Calculated properties

When a Zn atom (bonded to 3 O; to 4 O without the defect; 1.66 Å from the defect) at an O vacancy (charge 0; the missing O was bonded to 1 Ga and 3 Zn; nearest metals Zn at 1.7 Å, Zn at 1.8 Å, Ga at 1.8 Å, Zn at 2.6 Å and In at 3.4 Å) in InGaZnO₄ (amorphous) is calculated with r²SCAN (remark: such values missed their lab check; a learned potential made the glass), the nuclear quadrupole coupling constant C_Q of ⁶⁷Zn is 16.4 MHz and the η_Q is 0.38.